- trigonal In₃GaSe₄ [P3m1], +1% biaxial strain in the (0001) plane: HSE06@PBE computed Eg 0.7 eV
- trigonal K₂PtC₂ [P-3m1], +1% uniaxial strain along [11-20]: PET-OMat-S (machine-learned potential) strain energy Es 0.236 meV/atom, σ (uniaxial, tension positive) 0.300 GPa